Relaxed structures from a DFT study of the etch step (*Si)(*SiH)2Si• + HCl(g) → (*Si)(*SiH)2SiCl + H(g) (the dangling bond taking Cl from HCl) on Si(110), with one H on each top Si atom

They can include metastable forms, forms that only their symmetry keeps from distorting, and reference structures, such as a clean host or a free molecule. Many lattices were held, and may come from another functional. Learned potentials proposed many of the starting structures, and made any amorphous part.

A slab (1 Cl, 24 H and 60 Si atoms, net moment 1 μB), relaxed in r2SCAN+rVV10 with the first 24 atoms held:
85
Lattice="11.531 0 0 0 10.8715 0 0 0 27.5" pbc="T T F"
H 0 0.874 6
H 3.844 0.874 6
H 7.687 0.874 6
H 1.922 3.203 6
H 5.766 3.203 6
H 9.609 3.203 6
H 0 6.309 6
H 3.844 6.309 6
H 7.687 6.309 6
H 1.922 8.639 6
H 5.766 8.639 6
H 9.609 8.639 6
Si 0 0 7.214
Si 3.844 0 7.214
Si 7.687 0 7.214
Si 1.922 4.077 7.214
Si 5.766 4.077 7.214
Si 9.609 4.077 7.214
Si 0 5.436 7.214
Si 3.844 5.436 7.214
Si 7.687 5.436 7.214
Si 1.922 9.513 7.214
Si 5.766 9.513 7.214
Si 9.609 9.513 7.214
Si 0 1.361 9.125
Si 3.843 1.36 9.125
Si 7.688 1.36 9.125
Si 1.922 2.719 9.127
Si 5.766 2.715 9.12
Si 9.609 2.718 9.127
Si 0 6.795 9.125
Si 3.844 6.795 9.127
Si 7.687 6.795 9.127
Si 1.921 8.153 9.126
Si 5.766 8.153 9.127
Si 9.61 8.153 9.126
Si 0 0.004 11.042
Si 3.843 -0.001 11.041
Si 7.688 -0.001 11.041
Si 1.921 4.078 11.044
Si 5.765 4.078 11.034
Si 9.61 4.078 11.044
Si 0 5.437 11.044
Si 3.843 5.436 11.047
Si 7.687 5.436 11.047
Si 1.92 9.516 11.04
Si 5.766 9.512 11.046
Si 9.611 9.515 11.041
Si 5.766 2.701 12.948
Si 0 1.36 12.963
Si 3.838 1.354 12.96
Si 7.693 1.354 12.96
Si 1.922 2.719 12.961
Si 9.61 2.719 12.96
Si 0 6.797 12.961
Si 3.841 6.805 12.958
Si 7.69 6.805 12.958
Si 1.917 8.161 12.96
Si 5.766 8.16 12.974
Si 9.614 8.161 12.961
Si 5.765 4.149 14.767
Si 1.918 4.083 14.873
Si 9.613 4.082 14.872
Si 0 5.429 14.87
Si 3.831 5.433 14.872
Si 7.7 5.433 14.873
Si 1.922 9.524 14.871
Si 5.766 9.532 14.881
Si 9.61 9.525 14.872
Si 0 10.865 14.873
Si 3.841 10.868 14.874
Si 7.69 10.869 14.875
H 0.001 0.869 16.084
H 3.833 0.882 16.077
H 7.697 0.882 16.077
H 1.925 3.215 16.089
H 9.608 3.214 16.087
H 3.862 6.298 16.088
H 7.67 6.297 16.089
H 11.53 6.301 16.084
H 1.922 8.647 16.081
H 9.61 8.648 16.083
H 5.766 8.657 16.093
H 5.765 3.023 16.799
Cl 5.758 2.517 18.016

A slab (1 Cl, 24 H and 60 Si atoms, net moment 1 μB), relaxed in r2SCAN+rVV10 with the first 24 atoms held:
85
Lattice="11.531 0 0 0 10.8715 0 0 0 27.5" pbc="T T F"
H 0 0.874 6
H 3.844 0.874 6
H 7.687 0.874 6
H 1.922 3.203 6
H 5.766 3.203 6
H 9.609 3.203 6
H 0 6.309 6
H 3.844 6.309 6
H 7.687 6.309 6
H 1.922 8.639 6
H 5.766 8.639 6
H 9.609 8.639 6
Si 0 0 7.214
Si 3.844 0 7.214
Si 7.687 0 7.214
Si 1.922 4.077 7.214
Si 5.766 4.077 7.214
Si 9.609 4.077 7.214
Si 0 5.436 7.214
Si 3.844 5.436 7.214
Si 7.687 5.436 7.214
Si 1.922 9.513 7.214
Si 5.766 9.513 7.214
Si 9.609 9.513 7.214
Si 0 1.362 9.124
Si 3.844 1.36 9.125
Si 7.687 1.36 9.125
Si 1.922 2.718 9.126
Si 5.766 2.718 9.122
Si 9.609 2.718 9.126
Si 0 6.796 9.125
Si 3.844 6.794 9.127
Si 7.687 6.795 9.127
Si 1.922 8.153 9.126
Si 5.765 8.153 9.127
Si 9.609 8.153 9.126
Si 0.001 0.004 11.04
Si 3.845 0.002 11.043
Si 7.686 0.001 11.043
Si 1.921 4.077 11.044
Si 5.764 4.074 11.041
Si 9.61 4.078 11.043
Si 0 5.436 11.042
Si 3.844 5.434 11.046
Si 7.686 5.433 11.044
Si 1.921 9.518 11.04
Si 5.765 9.512 11.045
Si 9.61 9.519 11.039
Si 0.002 1.358 12.962
Si 3.842 1.357 12.965
Si 7.689 1.358 12.964
Si 1.922 2.718 12.962
Si 5.765 2.713 12.965
Si 9.61 2.715 12.958
Si 0.001 6.8 12.957
Si 3.839 6.799 12.959
Si 7.691 6.806 12.951
Si 1.92 8.161 12.957
Si 5.763 8.153 12.966
Si 9.614 8.163 12.957
Si 5.758 4.129 14.816
Si 7.696 5.417 14.849
Si 1.917 4.085 14.871
Si 9.619 4.081 14.868
Si 0.001 5.433 14.865
Si 3.832 5.433 14.876
Si 1.922 9.521 14.871
Si 5.766 9.521 14.874
Si 9.61 9.523 14.87
Si 0.001 10.863 14.872
Si 3.844 10.863 14.874
Si 7.687 10.863 14.873
H 0 0.867 16.083
H 3.847 0.869 16.084
H 7.684 0.869 16.083
H 1.912 3.217 16.086
H 9.613 3.216 16.085
H 3.838 6.31 16.083
H 7.708 6.304 16.06
H 11.528 6.303 16.08
H 1.921 8.643 16.081
H 5.766 8.646 16.087
H 9.611 8.645 16.08
H 6.462 6.292 17.465
Cl 5.817 6.434 18.567

A slab (1 Cl, 24 H and 60 Si atoms, net moment 1 μB), relaxed in r2SCAN+rVV10 with the first 24 atoms held:
85
Lattice="11.531 0 0 0 10.8715 0 0 0 27.5" pbc="T T F"
H 0 0.874 6
H 3.844 0.874 6
H 7.687 0.874 6
H 1.922 3.203 6
H 5.766 3.203 6
H 9.609 3.203 6
H 0 6.309 6
H 3.844 6.309 6
H 7.687 6.309 6
H 1.922 8.639 6
H 5.766 8.639 6
H 9.609 8.639 6
Si 0 0 7.214
Si 3.844 0 7.214
Si 7.687 0 7.214
Si 1.922 4.077 7.214
Si 5.766 4.077 7.214
Si 9.609 4.077 7.214
Si 0 5.436 7.214
Si 3.844 5.436 7.214
Si 7.687 5.436 7.214
Si 1.922 9.513 7.214
Si 5.766 9.513 7.214
Si 9.609 9.513 7.214
Si 0 1.362 9.124
Si 3.844 1.36 9.125
Si 7.688 1.36 9.125
Si 1.922 2.718 9.127
Si 5.766 2.717 9.121
Si 9.609 2.718 9.127
Si 0 6.795 9.125
Si 3.844 6.795 9.127
Si 7.687 6.794 9.128
Si 1.922 8.153 9.126
Si 5.766 8.153 9.127
Si 9.609 8.153 9.126
Si 0 0.003 11.041
Si 3.845 0 11.042
Si 7.687 0 11.042
Si 1.921 4.078 11.044
Si 5.766 4.075 11.038
Si 9.609 4.078 11.044
Si 0 5.437 11.043
Si 3.845 5.434 11.046
Si 7.686 5.434 11.048
Si 1.921 9.517 11.04
Si 5.766 9.511 11.045
Si 9.61 9.516 11.04
Si 0.001 1.361 12.961
Si 3.843 1.359 12.96
Si 7.689 1.359 12.96
Si 1.923 2.719 12.962
Si 5.766 2.712 12.959
Si 9.609 2.718 12.961
Si 0.001 6.8 12.959
Si 3.84 6.798 12.96
Si 7.691 6.798 12.964
Si 1.921 8.159 12.957
Si 5.766 8.151 12.966
Si 9.611 8.159 12.958
Si 5.765 4.121 14.814
Si 1.919 4.086 14.872
Si 9.611 4.087 14.87
Si 0 5.43 14.866
Si 3.84 5.426 14.871
Si 7.689 5.427 14.879
Si 1.923 9.523 14.868
Si 5.765 9.523 14.872
Si 9.61 9.524 14.869
Si 0.001 10.864 14.869
Si 3.844 10.865 14.869
Si 7.687 10.865 14.869
H 0.001 0.866 16.083
H 3.846 0.87 16.081
H 7.684 0.869 16.081
H 1.914 3.215 16.087
H 9.619 3.215 16.085
H -0.001 6.302 16.081
H 3.846 6.305 16.079
H 7.682 6.299 16.091
H 1.923 8.648 16.081
H 5.766 8.652 16.087
H 9.61 8.65 16.082
Cl 5.266 4.955 18.47
H 5.971 4.193 19.216

A slab (1 Cl, 24 H and 60 Si atoms, net moment 1 μB), relaxed in r2SCAN+rVV10 with the first 24 atoms held:
85
Lattice="11.531 0 0 0 10.8715 0 0 0 27.5" pbc="T T F"
H 0 0.874 6
H 3.844 0.874 6
H 7.687 0.874 6
H 1.922 3.203 6
H 5.766 3.203 6
H 9.609 3.203 6
H 0 6.309 6
H 3.844 6.309 6
H 7.687 6.309 6
H 1.922 8.639 6
H 5.766 8.639 6
H 9.609 8.639 6
Si 0 0 7.214
Si 3.844 0 7.214
Si 7.687 0 7.214
Si 1.922 4.077 7.214
Si 5.766 4.077 7.214
Si 9.609 4.077 7.214
Si 0 5.436 7.214
Si 3.844 5.436 7.214
Si 7.687 5.436 7.214
Si 1.922 9.513 7.214
Si 5.766 9.513 7.214
Si 9.609 9.513 7.214
Si 0.001 1.362 9.124
Si 3.845 1.36 9.125
Si 7.687 1.359 9.125
Si 1.923 2.718 9.126
Si 5.766 2.717 9.12
Si 9.609 2.718 9.126
Si 0 6.795 9.125
Si 3.844 6.793 9.13
Si 7.687 6.793 9.13
Si 1.922 8.152 9.126
Si 5.766 8.152 9.127
Si 9.609 8.151 9.126
Si 0.001 0.003 11.04
Si 1.922 4.077 11.044
Si 5.766 4.072 11.038
Si 9.61 4.077 11.044
Si 0 5.435 11.043
Si 1.92 9.516 11.039
Si 5.766 9.509 11.048
Si 9.612 9.515 11.039
Si 3.844 10.869 11.041
Si 7.688 10.869 11.042
Si 3.845 5.433 11.05
Si 7.686 5.433 11.05
Si 0.001 1.359 12.961
Si 3.842 1.354 12.96
Si 7.691 1.354 12.96
Si 1.923 2.717 12.961
Si 5.766 2.703 12.952
Si 9.61 2.717 12.96
Si 0.001 6.798 12.959
Si 3.84 6.798 12.966
Si 7.693 6.798 12.966
Si 1.92 8.159 12.956
Si 5.766 8.15 12.971
Si 9.613 8.159 12.957
Si 5.766 4.125 14.791
Si 1.92 4.081 14.873
Si 9.612 4.081 14.872
Si 0 5.427 14.866
Si 3.84 5.423 14.876
Si 7.692 5.423 14.876
Si 1.923 9.522 14.868
Si 5.766 9.525 14.875
Si 9.61 9.523 14.868
Si 0.001 10.863 14.87
Si 3.843 10.865 14.872
Si 7.689 10.866 14.873
H 0.001 0.866 16.083
H 3.84 0.872 16.081
H 7.69 0.873 16.082
H 1.915 3.211 16.088
H 9.617 3.21 16.086
H -0.001 6.298 16.082
H 3.861 6.286 16.094
H 7.673 6.287 16.094
H 1.921 8.645 16.079
H 9.612 8.647 16.08
H 5.766 8.653 16.089
Cl 5.723 2.809 18.065
H 5.751 2.403 19.281

A slab (1 Cl, 24 H and 60 Si atoms, net moment 1 μB), relaxed in r2SCAN+rVV10 with the first 24 atoms held:
85
Lattice="11.531 0 0 0 10.8715 0 0 0 25" pbc="T T F"
H 0 0.874 6
H 3.844 0.874 6
H 7.687 0.874 6
H 1.922 3.203 6
H 5.766 3.203 6
H 9.609 3.203 6
H 0 6.309 6
H 3.844 6.309 6
H 7.687 6.309 6
H 1.922 8.639 6
H 5.766 8.639 6
H 9.609 8.639 6
Si 0 0 7.214
Si 3.844 0 7.214
Si 7.687 0 7.214
Si 1.922 4.077 7.214
Si 5.766 4.077 7.214
Si 9.609 4.077 7.214
Si 0 5.436 7.214
Si 3.844 5.436 7.214
Si 7.687 5.436 7.214
Si 1.922 9.513 7.214
Si 5.766 9.513 7.214
Si 9.609 9.513 7.214
Si 0.001 1.363 9.124
Si 3.845 1.36 9.125
Si 7.687 1.36 9.126
Si 1.923 2.719 9.127
Si 5.766 2.718 9.122
Si 9.609 2.718 9.127
Si 0 6.794 9.126
Si 3.844 6.793 9.129
Si 7.687 6.794 9.128
Si 1.922 8.152 9.127
Si 5.766 8.153 9.127
Si 9.61 8.152 9.126
Si 0.001 0.005 11.041
Si 3.844 0.001 11.043
Si 7.688 0.001 11.044
Si 1.922 4.077 11.046
Si 5.766 4.073 11.042
Si 9.61 4.076 11.046
Si 0 5.435 11.044
Si 3.845 5.433 11.05
Si 7.687 5.432 11.047
Si 1.921 9.517 11.04
Si 5.766 9.512 11.045
Si 9.612 9.518 11.037
Si 0.002 1.359 12.964
Si 3.842 1.357 12.964
Si 7.69 1.351 12.969
Si 1.922 2.719 12.965
Si 5.768 2.706 12.96
Si 9.609 2.714 12.964
Si 0.001 6.8 12.958
Si 3.84 6.799 12.963
Si 7.693 6.805 12.956
Si 1.92 8.161 12.958
Si 5.765 8.153 12.964
Si 9.614 8.163 12.955
Si 5.761 4.121 14.809
Si 1.918 4.087 14.874
Si 9.618 4.084 14.873
Si 0.001 5.435 14.868
Si 3.838 5.429 14.877
Si 7.692 5.417 14.856
Si 1.923 9.522 14.872
Si 5.765 9.52 14.873
Si 9.614 9.519 14.87
Si 0.002 10.863 14.873
Si 3.844 10.863 14.873
Si 7.689 10.857 14.883
H 0 0.867 16.084
H 3.848 0.87 16.083
H 7.687 0.866 16.089
H 1.912 3.217 16.089
H 9.614 3.219 16.09
H 3.856 6.299 16.092
H 7.686 6.296 16.071
H 11.528 6.306 16.082
H 1.922 8.643 16.08
H 5.751 8.638 16.078
H 9.629 8.631 16.072
H 7.689 7.473 17.537
Cl 7.646 8.188 18.603

A slab (1 Cl, 24 H and 60 Si atoms, net moment 1 μB), relaxed in r2SCAN+rVV10 with the first 24 atoms held:
85
Lattice="11.531 0 0 0 10.8715 0 0 0 25" pbc="T T F"
H 0 0.874 6
H 3.844 0.874 6
H 7.687 0.874 6
H 1.922 3.203 6
H 5.766 3.203 6
H 9.609 3.203 6
H 0 6.309 6
H 3.844 6.309 6
H 7.687 6.309 6
H 1.922 8.639 6
H 5.766 8.639 6
H 9.609 8.639 6
Si 0 0 7.214
Si 3.844 0 7.214
Si 7.687 0 7.214
Si 1.922 4.077 7.214
Si 5.766 4.077 7.214
Si 9.609 4.077 7.214
Si 0 5.436 7.214
Si 3.844 5.436 7.214
Si 7.687 5.436 7.214
Si 1.922 9.513 7.214
Si 5.766 9.513 7.214
Si 9.609 9.513 7.214
Si 0 1.362 9.125
Si 3.844 1.36 9.125
Si 7.687 1.36 9.125
Si 1.922 2.719 9.127
Si 5.765 2.716 9.12
Si 9.609 2.718 9.127
Si 0 6.795 9.126
Si 3.843 6.794 9.128
Si 7.687 6.795 9.128
Si 1.922 8.153 9.127
Si 5.765 8.153 9.127
Si 9.61 8.153 9.127
Si 0 0.004 11.042
Si 3.843 -0.001 11.042
Si 1.921 4.078 11.045
Si 5.765 4.077 11.035
Si 9.609 4.078 11.044
Si 0 5.437 11.044
Si 3.844 5.435 11.048
Si 7.686 5.435 11.048
Si 1.92 9.515 11.042
Si 5.765 9.511 11.046
Si 9.611 9.516 11.041
Si 7.687 10.87 11.041
Si 0 1.36 12.962
Si 3.841 1.357 12.959
Si 7.689 1.362 12.954
Si 1.922 2.719 12.963
Si 5.763 2.712 12.953
Si 9.611 2.72 12.962
Si 0 6.797 12.962
Si 3.84 6.797 12.966
Si 7.69 6.799 12.964
Si 1.919 8.158 12.961
Si 5.765 8.152 12.967
Si 9.612 8.158 12.96
Si 5.766 4.124 14.799
Si 1.919 4.082 14.875
Si 9.611 4.084 14.872
Si 0 5.428 14.87
Si 3.84 5.422 14.879
Si 7.69 5.425 14.877
Si 1.922 9.523 14.871
Si 5.76 9.525 14.875
Si 9.614 9.523 14.871
Si 0.002 10.867 14.873
Si 3.84 10.869 14.872
Si 7.687 10.858 14.855
H 0.001 0.867 16.086
H 3.841 0.876 16.08
H 7.699 0.873 16.067
H 1.913 3.209 16.088
H 9.613 3.209 16.084
H 3.858 6.29 16.094
H 7.675 6.294 16.091
H 11.53 6.3 16.084
H 1.922 8.649 16.084
H 5.769 8.657 16.09
H 9.605 8.652 16.085
H 6.531 1.882 17.268
Cl 5.821 2.451 18.174

A slab (1 Cl, 24 H and 60 Si atoms, net moment 1 μB), relaxed in r2SCAN+rVV10 with the first 24 atoms held:
85
Lattice="11.531 0 0 0 10.8715 0 0 0 25" pbc="T T F"
H 0 0.874 6
H 3.844 0.874 6
H 7.687 0.874 6
H 1.922 3.203 6
H 5.766 3.203 6
H 9.609 3.203 6
H 0 6.309 6
H 3.844 6.309 6
H 7.687 6.309 6
H 1.922 8.639 6
H 5.766 8.639 6
H 9.609 8.639 6
Si 0 0 7.214
Si 3.844 0 7.214
Si 7.687 0 7.214
Si 1.922 4.077 7.214
Si 5.766 4.077 7.214
Si 9.609 4.077 7.214
Si 0 5.436 7.214
Si 3.844 5.436 7.214
Si 7.687 5.436 7.214
Si 1.922 9.513 7.214
Si 5.766 9.513 7.214
Si 9.609 9.513 7.214
Si 0 1.362 9.125
Si 3.844 1.359 9.126
Si 7.687 1.359 9.126
Si 1.922 2.718 9.127
Si 5.765 2.717 9.121
Si 9.608 2.718 9.127
Si 0 6.794 9.127
Si 3.844 6.793 9.13
Si 7.687 6.793 9.13
Si 1.922 8.152 9.127
Si 5.765 8.152 9.128
Si 9.609 8.151 9.127
Si 0 0.004 11.041
Si 1.921 4.076 11.046
Si 5.765 4.072 11.039
Si 9.609 4.076 11.046
Si 0 5.435 11.045
Si 1.919 9.515 11.041
Si 5.765 9.509 11.048
Si 9.611 9.515 11.04
Si 3.843 10.869 11.043
Si 7.687 10.869 11.043
Si 3.844 5.433 11.051
Si 7.686 5.432 11.05
Si 0 1.359 12.962
Si 3.841 1.354 12.963
Si 7.69 1.354 12.962
Si 1.922 2.716 12.965
Si 5.765 2.704 12.954
Si 9.609 2.717 12.965
Si -0.001 6.798 12.96
Si 3.838 6.797 12.967
Si 7.692 6.796 12.966
Si 5.765 8.148 12.968
Si 1.919 8.159 12.959
Si 9.61 8.159 12.958
Si 5.764 4.125 14.797
Si 1.917 4.082 14.875
Si 9.611 4.082 14.876
Si 3.837 5.423 14.879
Si 7.691 5.424 14.879
Si 11.529 5.428 14.868
Si 1.923 9.522 14.87
Si 5.766 9.521 14.874
Si 9.609 9.522 14.869
Si 0 10.863 14.872
Si 3.845 10.864 14.874
Si 7.688 10.864 14.874
H -0.001 0.865 16.084
H 3.845 0.87 16.084
H 7.687 0.87 16.084
H 1.91 3.211 16.09
H 9.617 3.21 16.09
H 3.855 6.289 16.096
H 7.675 6.29 16.095
H 11.529 6.3 16.082
H 1.921 8.645 16.081
H 5.766 8.646 16.086
H 9.611 8.646 16.081
Cl 5.832 2.895 18.092
H 5.881 2.475 19.303
